LaNa2BiS4 [P2/m] / MACE-MPA-0 (machine-learned potential) (remark: without LO-TO splitting) / top zone-centre optical mode: 254 1/cm
hexagonal Ir1 Si1 Zr1 [P-62m, #189] / r2SCAN+SOC / electronic DOS in a window of about ±0.2 eV centered on the Fermi energy: 0.362 states/eV per atom
hexagonal Sb1 Ti2 [P63/mmc, #194] / PBEsol / volume per atom: 18 Å3/atom
orthorhombic BaSiO3, -3.6% equibiaxial strain in (100), other strain components zero / GLLB-SC / calculated direct band gap: 9.069 eV
monoclinic ordered TiS1.25Te0.75 [Pm, #6] / r2SCAN+rVV10 (remark: doubtful: it includes the strain energy of another functional's geometry) / E_f: -1.3 eV atom⁻¹
orthorhombic O4 Si1 Ti1 [Cmmm, #65] / HSE06 / mass per unit volume: 4.294 g/cc / mean nearest-neighbor separation: 1.819 Å / lattice parameter a: 6.198 Å / unit-cell edge length b: 6.274 Å / lattice parameter c: 2.784 Å / average Ti-site bond length (6 nearest neighbors): 1.932 Å
tetragonal Co3 Cu6 Ni2 Rh1 [I4/mmm, #139] / HISS / calculated band-gap energy: 0.0 eV
tetragonal ordered Si0.5Ge0.5 [P-4m2, #115], (100) plane strained biaxially by +0.5% / GFN1-xTB (tight binding) / volume per atom: 23 Å3/atom
monoclinic Cd6 S3 Se4 Sn1 [Cm, #8], +2% equibiaxial strain in (001), other strain components zero / BLYP / electronic DOS in a window of about ±0.4 eV centered on the Fermi energy: 0.079 states/eV per atom
trigonal As1 O6 Sb1 Sr1 [P-31m, #162] / PBEsol (remark: doubtful) / mh* (harmonic average over directions): 4.168 m_e
SiP2O6F2 [P-3] / SevenNet-0+D3(BJ) (machine-learned potential) / volume per atom: 12 Å3/atom
tetragonal Cu1 Pt4 Zn3 [I4/mmm, #139] / PET-OMat-S (machine-learned potential) (remark: without LO-TO splitting) / top zone-centre optical mode: 211 1/cm
monoclinic P [P2/m, #10] / r2SCAN+D3(BJ) / isotropic shear modulus μ (Hill approximation): 24.60 GPa / Hill Young's modulus EH: 59.58 GPa / ν (Hill average): 0.211 [lab value: P (white, I-43m): shear modulus 1.77 GPa, Young's modulus 4.61 GPa, Poisson's ratio 0.335]
orthorhombic P1 Pd5 [Cmme, #67] / HSE06 / electronic DOS in a window of about ±0.4 eV centered on the Fermi energy: 0.510 states/eV per atom
C6H4F4Cl2N2 [P-1] / HSE06+BSE / electron–hole binding energy of the lowest direct excitonic state: 3.213 eV / photon energy of the first optically allowed exciton resonance: 3.730 eV
tetragonal Au3 Co3 Sn2 [P-4m2, #115] / PBEsol (remark: doubtful) / volume per atom: 15 Å3/atom